Calculated properties

tetradymite-type Sb2SeTe2 (+6.75% shear strain between [1-100] and [0001]) was studied in r2SCAN+D3(BJ), where its average distance from each atom to its closest neighbor equals 2.975 angstrom, its distance from antimony to the closest atom in its first coordination shell equals 2.969 angstrom and its longest center-to-vertex distance in the Sb coordination polyhedron equals 3.002 angstrom.